Calculated properties

r2SCAN gives tetragonal CaRuRhGe2 (I-4m2, No. 119) a mean interband ε2 from 800 to 2500 nm of 17.

r2SCAN predicts that tetragonal Ce2Ni3BeSi4 (P-4m2, No. 115) has a mean interband ε2 from 800 to 2500 nm of 35.

r2SCAN predicts that hexagonal Hf5CuSn3 (P63/mcm, No. 193) has a mean interband ε2 from 800 to 2500 nm of 27.

r2SCAN gives hexagonal Tb5Si3C (P63/mcm, No. 193) a mean interband ε2 from 800 to 2500 nm of 22.

r2SCAN predicts that Mg3AuAl3Ge2 (P-62m) has a mean interband ε2 from 800 to 2500 nm of 15.

r2SCAN predicts that Pt12Ga3Ge (P4/mmm) has a mean interband ε2 from 800 to 2500 nm of 22.

r2SCAN predicts that tetragonal Ti2MnB2 (P4/mbm, No. 127) has a mean interband ε2 from 800 to 2500 nm of 30.

r2SCAN gives orthorhombic SrCaGa4 (Imm2, No. 44) a mean interband ε2 from 800 to 2500 nm of 26.

r2SCAN gives hexagonal LaRu3B2 (P6/mmm, No. 191) a mean interband ε2 from 800 to 2500 nm of 42.

r2SCAN predicts that tetragonal Ca2Pt3AgZn4 (P-4m2, No. 115) has a mean interband ε2 from 800 to 2500 nm of 47.

r2SCAN predicts that monoclinic Ti2PdSi2 (C2/m, No. 12) has a mean interband ε2 from 800 to 2500 nm of 38.

r2SCAN predicts that rhombohedral Y3Ag2Al7 (R-3m, No. 166) has a mean interband ε2 from 800 to 2500 nm of 27.

r2SCAN gives monoclinic Li7Sn3 (P21/m, No. 11) a mean interband ε2 from 800 to 2500 nm of 16.

r2SCAN predicts that Sc6GeTe3Se2 (C2/m) has a mean interband ε2 from 800 to 2500 nm of 9.8.

r2SCAN predicts that orthorhombic Ti4IrN2 (Cmcm, No. 63) has a mean interband ε2 from 800 to 2500 nm of 35.

r2SCAN gives orthorhombic ScZr2NiCu2Al3 (Amm2, No. 38) a mean interband ε2 from 800 to 2500 nm of 35.

r2SCAN gives tetragonal Ni2RuCu (P4/mmm, No. 123) a mean interband ε2 from 800 to 2500 nm of 79.

r2SCAN predicts that tetragonal Ta5Sb4 (I4/m, No. 87) has a mean interband ε2 from 800 to 2500 nm of 36.

r2SCAN predicts that PdCu2Zn (P4/mmm) has a mean interband ε2 from 800 to 2500 nm of 28.

r2SCAN gives tetragonal CaYGa2 (P4/mmm, No. 123) a mean interband ε2 from 800 to 2500 nm of 20.

r2SCAN gives Fe3Co4Ge (P4/mmm) a mean interband ε2 from 800 to 2500 nm of 20.

r2SCAN gives Ta5CrMn4 (P4/mmm) a mean interband ε2 from 800 to 2500 nm of 20.

r²SCAN+rVV10 predicts that Na2CuSb2 (C2/m) has a mean interband ε2 from 800 to 2500 nm of 8.0.

r2SCAN gives orthorhombic Ag3Ga (Pmmn, No. 59) a mean interband ε2 from 800 to 2500 nm of 31.